Q: What does r2SCAN+rVV10 give for HfCl4 adsorbed on a full inhibitor layer of acetylacetone (enol) (bound by Hacac + NH2* → C5H7O2* + NH3; 3.4 per nm²) on non-crystalline Si3N4 with 4.3 surface NH2 and 4.3 surface NH per square nanometer (1.16 nm² periodic slab model) (remark: not checked against measurements; one patch of a glass that a learned potential made; the slab has a lower form)?
A: The molecular adsorption energy (negative if bound) is -1.47 eV.